First-principles data

When an indium arsenide/Al₀.₆₈₇₅Ga₀.₃₁₂₅As₀.₁₈₇₅Sb₀.₈₁₂₅ heterostructure on a (001) InP substrate is calculated with HSE06+SOC, the conduction-band offset (Al₀.₆₈₇₅Ga₀.₃₁₂₅As₀.₁₈₇₅Sb₀.₈₁₂₅ minus InAs) is 1.11 eV, the valence-band offset (InAs minus Al₀.₆₈₇₅Ga₀.₃₁₂₅As₀.₁₈₇₅Sb₀.₈₁₂₅) is -0.283 eV, the calculated band gap E_g of InAs is 0.319 eV and the calculated band gap E_g of Al₀.₆₈₇₅Ga₀.₃₁₂₅As₀.₁₈₇₅Sb₀.₈₁₂₅ is 1.14 eV.
We ran r2SCAN+rVV10 on strontium selenide (100) grown on Te₂SO₇(010) and found that its work of separation per unit area is 0.232 J/m^2, its shortest nearest-neighbor distance across the interface is 2.58 Å and its interface dipole potential is -0.0287 eV.